DFT results

formula & space group & system & theory & remark & result \\
\hline
hydroxylated monoclinic HfO2(-111), with 2.3 terminal OH and 2.3 bridging OH per nm² & - & band of the symmetric Mo-F stretch of F bonded to Mo (one mode per cell) at the reacting site before the step O-MoF5* + H2O → O-MoF4(OH)* + HF (earlier: MoF6 binds at O-H and loses F as HF), 1.3 nm² cell & DFT-PBEsol & not checked against measurements; other bonds also changed, which the equation doesn't show & per-cell infrared absorption intensity for light polarized normal to the surface 49 km/mol \\
dissociation of adsorbed AlH(CH$_{3}$)$_{2}$ into adsorbed Al(CH$_{3}$)$_{2}$ and H on the O-covered, Al-terminated RuAl(100) surface (16.7 O nm⁻²) & - & 1.07 nm² cell & optB88-vdW//rev-vdW-DF2 & the same calculation in rev-vdW-DF2 missed its lab check on clean surfaces' barriers; the layer has a lower arrangement that the search missed; the surface itself rearranges; the layer rearranges into a lower form than its reference; only an estimate, as no saddle converged; it binds differently on the clean surface & TS energy shift, covered minus clean surface, gas-referenced -1.18 eV \\
Ge & - & complex formed by the vacancy and a substitutional sulfur impurity (V$_\text{Ge}$–S$_\text{Ge}$), at the measured lattice, charge -1, spin 1/2, about Cs symmetry, nucleus: Ge with 4 Ge at 2.45 to 2.51 Å, 4.44 Å from the atom with the most spin, mean of 2 alike & DD-PBE0 on HSE06 geometries & probably depends on the cell's size; sensitive to the k-mesh & net spin within the atom's Voronoi cell 0.014 electrons \\
hexafluorobutadiene adsorbed on Si0.5Ge0.5(100), with OH on each dimer's Si and H on its Ge, on alternate sides of the row & - & coverage 0.82 per nm², reacted: 1 of its C on 1 Ge, 1 of its C on 1 Si, inserted into a surface bond, and in the surface 1 Ge-Si bond opened & HSE06-D3//r2SCAN+rVV10 & not checked against measurements; one random arrangement of the alloy; other products may be lower & adsorption energy with surface reaction, referenced to the gas-phase molecule (exothermic negative) -1.16 eV \\
β-Ga$_{2}$O$_{3}$ & C2/m & complex formed by titanium incorporated on the gallium sublattice and germanium incorporated on the gallium sublattice (Ti$_\text{Ga}$–Ge$_\text{Ga}$), charge +1, spin 1/2, on the Ga site with 4 O at a mean 1.84 Å and the Ga site with 6 O at a mean 2.00 Å, about C1 symmetry, nucleus: Ti with 6 O at 1.96 to 2.13 Å, part of the defect and with the most spin & r2SCAN on HSE06 geometries & transition-metal guests' couplings missed their lab check; the orbital term is left out, and may be large; in a test radical the isotropic part was over 25% off the all-electron value & ⁴⁷Ti anisotropic hyperfine coupling b (A∥ = a + 2b) 16.2 MHz \\
bare InAs(110) surface & - & band of the rock of CH3 bonded to N (the higher in wavenumber of 2 such; one mode per cell) at the reacting site after the step SiMe3(NMe2) → SiMe3* + NMe2*, 1.6 nm² cell & r2SCAN+rVV10 & not checked against measurements; the product may have lower forms & per-cell infrared absorption intensity for light polarized normal to the surface 0.0 km/mol \\
initially bare In0.5Ga0.5As(110), after adsorbing 5.5 Cl per nm² & - & 1.46 nm² cell & r2SCAN+rVV10 & a rebuilt layer, which a real surface needn't reach; from a provisional projection; the alloy is an ordered stand-in & initial mean ICOHP of intact Ga–As backbonds, surface Ga later bonded to 2 added Cl -5.36 eV; mean ICOHP of the intact Ga–As back bonds after modification, for surface Ga bonded to 2 added Cl -5.20 eV \\
GaP & - & complex formed by cadmium incorporated on the gallium sublattice and cadmium incorporated on the gallium sublattice (Cd$_\text{Ga}$–Cd$_\text{Ga}$), charge -1, spin 1/2, about C2v symmetry, nucleus: P with 3 Ga at 2.33 to 2.35 Å and 1 Cd at 2.53 Å, 3.92 Å from the atom with the most spin, mean of 2 alike & DFT-HSE06 & - & net spin within the atom's Voronoi cell 0.124 electrons; site-projected net spin of s character (PAW sphere) 0.005 electrons; integrated p spin density inside the atomic PAW sphere 0.074 electrons \\
N2H4 adsorbed on Ru(10-15) precovered with 2.4 Me-amd per nm² & - & 1.69 nm² cell, Me-amd: N,N'-dimethylacetamidinate & optB88-vdW//rev-vdW-DF2 & the same calculation in rev-vdW-DF2 missed its lab check on clean surfaces & binding energy to the surface (negative if bound) -1.45 eV \\
rutile GeO$_{2}$ (P42/mnm) doped with Ti on 4.17% of the Ge sites (1.5×10²¹ cm⁻³) & - & periodic array of neutral dopants, at the undoped r2SCAN lattice, no spin-orbit coupling & LAK on r2SCAN geometries & not checked against measurements & calculated mean energy of the Ti d level in the gap (above the valence band edge) 2.90 eV; calculated bottom of the Ti d level in the gap (above the valence band edge) 2.89 eV; calculated top of the Ti d level in the gap (above the valence band edge) 2.91 eV; filling of the Ti d level in the gap 0.0 %; share on Ti of the Ti d level in the gap 86 % \\
NbSi$_{2}$ & P6$_{2}$22 & neutral niobium vacancy (V$_\text{Nb}$), rich limits set by the pure elements or spontaneous vacancies, ignoring other compounds & RPBE on r2SCAN geometries & not checked against measurements & Nb-rich formation energy 3.58 eV; Si-rich formation energy 2.00 eV \\
SiH$_{2}$Br$_{2}$* dissociation into SiHBr$_{2}$* + H* on ScSi(010) (Sc/Si termination, c < a < b setting) & - & - & r2SCAN+rVV10//rev-vdW-DF2 & the same calculation in rev-vdW-DF2 missed its lab check; it probably has a faster way to split; further bonds break past the saddle & E$_{TS}$ − E(gas-phase reactant) -2.55 eV \\